First-principles data

## BaMn2Sb2 (I4/mmm)
DFT (r2SCAN) results
largest principal effective mass of holes: 1.92 mₑ
energy separation between the highest and second-highest valence bands at the VBM k-point: 0.36 eV
smallest splitting between the lowest and next conduction bands near the conduction band minimum: 0.03 eV
minimum splitting between the top two valence bands near the VBM: 0.12 eV